Computed values

[DFT-PBEsol] Ni₆HfGe₃Si₃ [P-6m2, #187]: density of states within about 0.4 eV of the Fermi level = 0.552 states/eV per atom
[DFT (r2SCAN)] V5B2Si [I4/mcm], -1% uniaxial strain along [110]: density of states within about 0.4 eV of the Fermi level = 0.396 states/eV per atom, energy relative to the unstrained cell = 1.496 meV/atom, uniaxial stress, positive in tension = -4.359 GPa
[DFT-PBEsol] zirconium aluminum carbide Zr₃Al₃C₅ [P6₃/mmc, #194], -3.6% isotropic strain within the (11-20) plane: density of states within about 0.4 eV of the Fermi level = 0.098 states/eV per atom, energy relative to the unstrained cell = 45.95 meV/atom, mean in-plane stress, positive in tension = -17.71 GPa
[DFT-PBEsol] calcium ruthenium oxide CaRuO₃ [Pnma, #62], -1.6% strain applied along the [100] axis: density of states within about 0.4 eV of the Fermi level = 0.668 states/eV per atom, spin polarisation near the Fermi level = -13.04 %, largest spin moment on one atom = 0.634 μB, energy relative to the unstrained cell = 1.471 meV/atom, uniaxial stress, positive in tension = -2.554 GPa
[vdW-DF] tungsten iron cobalt phosphide WFeCo₂P₂ [Pmc2₁, #26], -4.5% isotropic strain within the (001) plane: density of states within about 0.4 eV of the Fermi level = 0.683 states/eV per atom, spin polarisation near the Fermi level = -10.53 %, largest spin moment on one atom = 1.992 μB
[rev-vdW-DF2] Co2PBr [P-6m2]: density of states within about 0.4 eV of the Fermi level = 0.888 states/eV per atom, spin polarisation near the Fermi level = -40.42 %, largest spin moment on one atom = 1.893 μB
[PBEsol+D3] Li₄CTe₆O [P-62m, #189] (remark: doubtful): density of states within about 0.4 eV of the Fermi level = 0.411 states/eV per atom
[DFT (r2SCAN)] PdPtGeSi [Cc, #9]: density of states within about 0.4 eV of the Fermi level = 0.242 states/eV per atom
[DFT (LDA)] Li3Ru3PdO8 [R-3m], on the lattice of Li3Fe3PdO8: density of states within about 0.4 eV of the Fermi level = 0.459 states/eV per atom, spin polarisation near the Fermi level = -40.37 %, largest spin moment on one atom = 0.873 μB
[DFT-PBE] LiFe6Ge3Si [R3m], -3.6% uniaxial strain along [0001], other dimensions held: density of states within about 0.4 eV of the Fermi level = 0.753 states/eV per atom, spin polarisation near the Fermi level = -54.88 %, largest spin moment on one atom = 1.574 μB, uniaxial stress, positive in tension = -10.30 GPa
[optB88-vdW] cubic ReO₃: density of states within about 0.4 eV of the Fermi level = 0.228 states/eV per atom
[PBE+D3(BJ)] tantalum molybdenum selenide TaMoSe₄ [Pmmn, #59], (010) in-plane biaxial strain of +3%, no out-of-plane cell relaxation (remark: doubtful): density of states within about 0.4 eV of the Fermi level = 0.475 states/eV per atom
[DFT-PBEsol] tungsten chromium oxide WCr₃O₈ [Cmmm, #65]: density of states within about 0.4 eV of the Fermi level = 0.291 states/eV per atom, spin polarisation near the Fermi level = 69.10 %, largest spin moment on one atom = 2.492 μB
[DFT-PBEsol] Si8Ge7C [F-43m], +1% biaxial strain in the (001) plane: density of states within about 0.4 eV of the Fermi level = 0.105 states/eV per atom, energy relative to the unstrained cell = 1.710 meV/atom, mean in-plane stress, positive in tension = 1.452 GPa
[rev-vdW-DF2] NbSi6C5Ge2 [R3m]: density of states within about 0.4 eV of the Fermi level = 0.313 states/eV per atom
[DFT-PBE] Mg-Co-Ni-Sn compound MgCo₃Ni₃Sn₆ [Cmm2, #35], (001) in-plane biaxial strain of +1.6%, no out-of-plane cell relaxation: density of states within about 0.4 eV of the Fermi level = 0.606 states/eV per atom, spin polarisation near the Fermi level = -9.69 %, largest spin moment on one atom = 0.704 μB